Calculated properties

Task: estimate the PBEsol result for Sc2Co3PtAg2 (Fmmm) (remark: doubtful: the cell and its end members may not have kept one structure).
Answer: energy of mixing from ScPt2Ag and ScCo2Ag in the P4/mmm structure 14.21 meV/atom